Computed values

hexagonal CuAuGa2O4 (copper gold gallium oxide) [#187], F_O defect, 2h site at (1/3, 2/3, 0.32) by HSE06 (remark: further charges may be stable) → trap level E_t − E_v (1+/0) 1.44 eV, trap depth E_c − E_t (1+/0) 0.05 eV
β-gallium oxide, C_O–Li_Ga pair by PBE0 (remark: C_O–Li_Ga(+4) has rearranged away from the named sites) → trap level E_t − E_v (4+/2+) 3.14 eV
2H-aluminum nitride, N_i–N_i pair by r2SCAN (remark: the host may rearrange around N_i–N_i(-4); N_i–N_i(-4) may not be converged; N_i–N_i(-6) is lower with its parts further apart; the host may rearrange around N_i–N_i(-6); N_i–N_i(-6) may not be converged; at or just beyond a band edge in HSE06) → trap level E_t − E_v (4−/6−) 5.08 eV
K2LiAlP2 [Ibam], P vacancy by DD-RSH-CAM (remark: further charges may be stable) → trap level E_t − E_v (3+/2+) 0.13 eV, trap depth E_c − E_t (3+/2+) 2.99 eV, trap level E_t − E_v (2+/1+) 0.61 eV, trap depth E_c − E_t (2+/1+) 2.50 eV, trap level E_t − E_v (1+/0) 2.08 eV, trap depth E_c − E_t (1+/0) 1.03 eV